Simulation summary

formula; space group; system; theory; remark; substitution energy E_sub [eV]
Cd2Hg2SeTe3; P3m1; I substituting for Se, 1 in 4; MACE-MPA-0 (machine-learned potential); -; -0.17
ScGe2NbO8; I-4; Sb substituting for Ge (site 1 of 2), 1 in 4; r2SCAN+D3(BJ); doubtful: it includes the strain energy of another functional's geometry; 2.50
ordered MoSe0.25Te1.75; P3m1; As atom occupying a Te lattice site (As_Te) (site 3 of 7), 1-in-21 replacement; r2SCAN+rVV10; -; 0.66
Ga3PAs2; P3m1; C atom occupying a P lattice site (C_P), biaxially strained by +0.5% in the (0001) plane ({111} in cubic notation), substituted fraction 1/4; MACE-MPA-0 (machine-learned potential); -; 2.86